Computed values

MGGAC predicts that FePtNi$_{10}$ intermetallic (C2/m) (-2.4% uniaxial deformation along [010], cell otherwise fixed) has a N(E) within ~0.4 eV of E$_F$ of 0.721 states/eV per atom, a spin polarization near E$_F$ of -62.37 % and a largest atomic spin magnetic moment of 3.242 Bohr magnetons.
r2SCAN gives NaPt2Se3 (R-3m) an average electron effective mass of 0.31 mₑ.
SevenNet-0 (machine-learned potential) predicts that MnIn intermetallic (P6/mmm) (under uniaxial strain of +1% in the [11$\bar{2}$0] direction) (remark: without LO-TO splitting) has a highest optical phonon frequency at Γ of 240 1/cm.
vdW-DF-cx predicts that LaYO$_4$ (lanthanum yttrium oxide) (P1) (remark: doubtful: it includes the strain energy of another functional's geometry) has a formation energy from the elements of -3.1 eV atom⁻¹.
r2SCAN gives PtPb$_2$ intermetallic (Fm$\bar{3}$m) (in the PtIn$_2$ lattice) a lowest optical-branch frequency at the BZ center (negative for an imaginary mode) of 128.6 1/cm.
r2SCAN predicts that ScSbO$_4$ (P2$_1$/c) has a calculated VBM–CBM gap of 2.9 eV.
PBEsol predicts that Au$_2$PdCuIn$_2$ intermetallic (P$\bar{4}$m2) has a formation energy from the elements of -0.1 eV atom⁻¹.
PET-OMat-S+D3(BJ) (machine-learned potential) predicts that TePBr (P3m1) has a lowest optical-branch frequency at the BZ center (negative for an imaginary mode) of 76.05 1/cm, an average lattice thermal conductivity at room temperature of 3.441 W/m·K, a phonon thermal conductivity κ$_{ph}$ in the plane normal to c at room temperature of 4.784 W/m·K, a lattice thermal conductivity in the c direction at room temperature of 0.757 W/m·K and a mean κ$_{lat}$ of the monoisotopic crystal at room temperature of 3.478 W/m·K.
PBEsol predicts that TiGeO$_4$ (Cmmm) (under uniaxial strain of -1.5% in the [001] direction) has an average volume per atom of 10 Å3/atom.
r2SCAN gives CsAlC$_2$S$_6$ (R$\bar{3}$) (remark: doubtful) an average electron effective mass of 0.74 mₑ.
PBEsol predicts that Al$_7$P$_2$As$_3$Bi$_2$ (R3m) has an average volume per atom of 24 Å3/atom.
HSE06 predicts that LaYNi$_4$In$_2$ intermetallic (P$\bar{6}$m2) (remark: without LO-TO splitting) has a highest optical phonon frequency at Γ of 209 1/cm.
SevenNet-0 (machine-learned potential) gives CaZnCuGe2 (I-4m2) an average volume per atom of 19 Å3/atom.
r2SCAN gives Zn$_2$SnSiO$_6$ (R3) (under biaxial strain of +3.6% in the (11$\bar{2}$0) plane) a low-frequency dielectric constant of 22.
PBEsol gives monoclinic Cu$_2$SiS$_3$ (under biaxial strain of +3% in the (001) plane) a lowest optical-branch frequency at the BZ center (negative for an imaginary mode) of 64.23 1/cm.
MS-B86bl gives SrCa$_2$Ga$_3$ intermetallic (P4/mmm) an average volume per atom of 27 Å3/atom.